DFT results

With rev-vdW-DF2, we obtain for the splitting of surface-bound CH3CH2I into surface-bound C2H5 and I on the ruthenium (0001) surface already carrying 1.9 cyclopentadienyl ligands per square nanometer (1.59 nm² cell) (remark: further bonds break past the saddle) a C-I bond length in the transition state (breaking bond) of 2.71 Å, a ν‡ (magnitude of the imaginary frequency, fixed slab) of 67 1/cm, a q_ads(TS), net Bader charge of -0.14 e and a ZPVE correction to the forward barrier height of -0.08 eV.